Sr$_2$TeBr$_2$ (R$\bar{3}$m, rhombohedral), +0.75% uniaxial strain along [0001] by r2SCAN+D3(BJ) -> strain energy E$_s$ 0.099 meV per atom, σ (uniaxial, tension positive) 0.115 GPa
rock-salt indium(II) selenide, +0.75% biaxial strain in the (001) plane by r²SCAN (remark: doubtful: the k-mesh, or the interpolation on it, may be too coarse) -> strain energy E$_s$ 0.671 meV per atom, mean in-plane stress (negative in compression) 0.593 GPa
InBiO$_4$ (Cmmm, orthorhombic), -0.75% biaxial strain in the (001) plane by r²SCAN -> strain energy E$_s$ 1.101 meV per atom, mean in-plane stress (negative in compression) -1.773 GPa
rhombohedral Al4C3 (R-3m), -1.5% uniaxial strain along [1-100] by LDA -> strain energy E$_s$ 2.418 meV per atom, σ (uniaxial, tension positive) -4.498 GPa
Sc$_2$PbTiO$_6$ (R3, rhombohedral), +2.4% biaxial strain in the (0001) plane by MACE-MPA-0 (machine-learned potential) -> strain energy E$_s$ 12.69 meV per atom, mean in-plane stress (negative in compression) 6.479 GPa
NaBiHf$_2$O$_6$ (Imm2, orthorhombic), +2% uniaxial strain along [001], other dimensions held by vdW-DF3-opt1 -> strain energy E$_s$ 3.601 meV per atom, σ (uniaxial, tension positive) 4.620 GPa
LiSnAs (R$\bar{3}$m, rhombohedral), -1% biaxial strain in the (10-10) plane by LAK -> strain energy E$_s$ 0.758 meV per atom, mean in-plane stress (negative in compression) -0.502 GPa
In$_3$Al$_2$As$_3$Sb$_2$ (R3m, rhombohedral), +3% biaxial strain in the (10-10) plane by r²SCAN -> strain energy E$_s$ 16.54 meV per atom, mean in-plane stress (negative in compression) 2.993 GPa
Al$_3$PAs$_2$ (P3m1, trigonal), +1% uniaxial strain along [1-100] by PET-OMAD-S (machine-learned potential) -> strain energy E$_s$ 0.678 meV per atom, σ (uniaxial, tension positive) 1.002 GPa
thortveitite-type scandium pyrosilicate, +1% uniaxial strain along [001], other dimensions held by GGA-PBEsol -> strain energy E$_s$ 0.891 meV per atom, σ (uniaxial, tension positive) 2.483 GPa
2H-copper(I) aluminate (P6$_3$/mmc, hexagonal), -3.6% biaxial strain in the (11-20) plane, other dimensions held by r²SCAN -> strain energy E$_s$ 48.88 meV per atom, mean in-plane stress (negative in compression) -24.00 GPa
SnSiO$_4$ (Cmmm, orthorhombic), -3% biaxial strain in the (001) plane by LDA -> strain energy E$_s$ 25.48 meV per atom, mean in-plane stress (negative in compression) -14.40 GPa